Compound  Symmetry  System  Functional  Remark  Result
one O atom on free-standing monolayer h-BN with a single B vacancy whose 3 rim atoms are replaced by O  -  -  HSE06-D3(BJ) on r2SCAN+rVV10 geometries  r2SCAN+rVV10 missed the one such barrier measured; bonds of the sheet break open; changing places with one of the sheet's atoms may be far easier; partly strain, at r2SCAN+rVV10's lattice constant  barrier to pass through the sheet from where it lands 1.19 eV; energy relative to the free atom (at the transition state for passing through) -0.36 eV; energy relative to ½ O2 (at the transition state for passing through) 2.32 eV; energy relative to an adatom on the pristine sheet (at the transition state for passing through) 1.03 eV
4H-SiC(0001) with 1 ML of OH atop the surface Si atoms  -  band of the O-H stretch of hydrogen-bonded OH bonded to Hf and Si (one mode per cell) at the reacting site after the step O-H* + HfCl4 → O-HfCl3* + HCl, 1.0 nm² cell  r2SCAN+rVV10  not checked against measurements; an idealized termination; the product may have lower forms  infrared intensity (per cell, field normal to the surface) 17 km/mol
a-In–Ga–Zn–O with cation ratio In:Ga:Zn = 4:1:1  -  O atom (bonded to 2 In and 2 Zn; 3.84 Å from the defect) at an O vacancy with one H 2.5 Å away (charge -1; as H on metal; the missing O was bonded to 4 In; the metals nearest to the vacant site are In at 1.9 Å, In at 2.0 Å, In at 2.0 Å, In at 2.4 Å and In at 3.7 Å)  LAK on r2SCAN geometries  such values missed their lab check; a learned potential made the glass; the structure isn't a minimum in HSE06; it may ionize in a larger cell; metals trap two of the electrons, and in HSE06 such forms are almost never as stable as charge +1; includes a lasting rearrangement of the glass  quadrupole coupling C_Q of ¹⁷O 2.06 MHz
aqueous etching of the Si-Si bond of an edge SiH(OH)-Si on a ten-atom silicon cage capped with H (a cluster model of a (100) silicon face) by neutral HF with H3O⁺  -  3 further explicit waters, etchant at 1 mol/L, its parts already together, a second alternative to the lowest path found, direct path with no adduct  ωB97M-V/SMD//B3LYP-D4  this method missed its lab check  Gibbs energy barrier at 25 °C (largest rise from the reactants or any minimum reached first) 100.1 kJ/mol
borophosphosilicate glass with three B and two P to 14 Si (modelled as Si28B6P4O75)  -  reaction P-O + HCl → P-Cl + H-O of one molecule with one P-O bond, at one 1.56 Å bond picked for a low transition state, with the attacked P bonded to 4 O, and the leaving O to 1 P and 1 Si at an angle of 134° to the bond  r2SCAN+rVV10  this method missed its lab check on reaction energies; the glass is a bond-switching model  free energy of reaction (each gas at 1 bar, 25 °C) 1.21 eV; free energy of reaction (each gas at 1 bar, 400 °C) 1.79 eV; free energy of reaction (each gas at 1 bar, 900 °C) 2.52 eV
bare rutile SnO2(110)  -  ordered monolayer of the sulfonic acid C6H6O3S (R-SO3H → RSO3* + H*, R = phenyl, H* on a surface anion), 3.11 molecules per nm², 2 per cell  rev-vdW-DF2  this kind of calculation missed its lab check; sensitive to the slab's thickness  monolayer thickness (from the uncoated surface's top atom to the molecules', not counting H) 4.9 Å
a-In–Ga–Zn–O with cation ratio In:Ga:Zn = 1:3:2  -  O atom (bonded to 1 Ga and 3 Zn; 2.96 Å from the defect) at an O vacancy (charge 0; the missing O was bonded to 1 Ga and 3 Zn; nearest metals Zn at 1.2 Å, Ga at 1.4 Å, Zn at 3.0 Å, Zn at 3.2 Å and Ga at 3.2 Å)  DFT (r2SCAN)  such values missed their lab check; a learned potential made the glass; includes a lasting rearrangement of the glass  quadrupole coupling C_Q of ¹⁷O 2.57 MHz; field-gradient asymmetry η 0.29
gas-phase oxidative addition Mo(EtCp)2 + CH3OH → MoH(CH3O)(EtCp)2  -  -  PBE0-D3(BJ)//ωB97X-D3(BJ)  the same calculation in ωB97M-V missed its lab check on activation energies  activation enthalpy at 298 K (from separated reactants, singlet path) 48.0 kJ/mol
La/Mo co-substituted Pca2₁ Hf0.5Zr0.5O2 (La on 12.5% of cation sites, Mo on 6.25% of cation sites)  -  stress-free, one quasi-random Hf13Zr13La4Mo2O64 cell, uniform polarization reversal through the tetragonal structure  DFT-PBEsol  not checked against measurements  energy of the reversed state relative to the start, with the dopants left in place -3.7 meV per formula unit; spontaneous polarization (half the charge switched along c) 40.6 μC/cm²
h-BN  P63/mmc  Al on B's site next to Be on B's site, at the measured lattice, charge +1, spin 1, about C1 symmetry, nucleus: N with 1 B at 1.42 Å, 1 Be at 1.58 Å and 1 Al at 1.79 Å, with the most spin  r2SCAN on HSE06 geometries  in a test radical the isotropic part was over 25% off the all-electron value  isotropic ¹⁴N hyperfine coupling a 19.3 MHz; axial ¹⁴N hyperfine coupling b (A∥ = a + 2b) 16.6 MHz
HfO2 (hafnium(IV) oxide)  -  knocked-on hafnium atom, monoclinic baddeleyite structure, axes a < b < c, β = 99°, bonded to 7 O, 192-atom cell at 0 K, kicked along [-0.66 0.46 -1], 10° from pointing at a bonded neighbour, on a line that passes 0.4 Å from the O atom 2.2 Å ahead, one trajectory after a recoil of 61.6 eV  r2SCAN molecular dynamics  -  kinetic energy of the struck atom (at 8.2 fs) 54.80 eV; kinetic energy of the struck atom (at 12.43 fs) 44.32 eV; kinetic energy of the struck atom (at 18.92 fs) 33.04 eV; kinetic energy of the struck atom (at 28.21 fs) 25.53 eV; kinetic energy of the struck atom (at 42.82 fs) 17.20 eV; kinetic energy of the struck atom (at 61.91 fs) 8.70 eV
a-In–Ga–Zn–O with cation ratio In:Ga:Zn = 5:1:6  -  nearest metal to an H on metal at an O vacancy holding one H (charge +1)  r2SCAN ΔSCF  not checked against measurements; a learned potential made the glass; without the cell's charged background, about 0.2 eV higher per unit of positive charge; some sites include a lasting rearrangement of the glass  core-level In 3d binding-energy shift (relative to its element's mean in the defect-free film, mean over 7 sites where that is In) 0.17 eV; core-level In 3d binding-energy shift (relative to its element's mean in the defect-free film, lowest of 7 sites where that is In) -0.01 eV; core-level In 3d binding-energy shift (relative to its element's mean in the defect-free film, highest of 7 sites where that is In) 0.33 eV; core-level Zn 2p binding-energy shift (relative to its element's mean in the defect-free film, mean over 8 sites where that is Zn) 0.27 eV; core-level Zn 2p binding-energy shift (relative to its element's mean in the defect-free film, lowest of 8 sites where that is Zn) 0.07 eV; core-level Zn 2p binding-energy shift (relative to its element's mean in the defect-free film, highest of 8 sites where that is Zn) 0.45 eV